Crystal & System & Functional & Remark & net Ti growth per cycle at 400 °C [atoms/nm²] \\
\hline
thermal ALD of Al3Ti on Al-terminated Al3Ti(110) from TiI4, then Al(CH3)3, then H2 & doses: 10 Pa for 2 s then 100 Pa for 10 s then 100 Pa for 10 s, with 5 s purges & a mean-field microkinetic model on optB88-vdW//rev-vdW-DF2 (worse than guessing on published processes) & this model missed its lab check; saturation is unsure, as dense layers rebuild the surface; growth, with solid C favoured; the co-reactant alone keeps depositing its own metal & 0.18 \\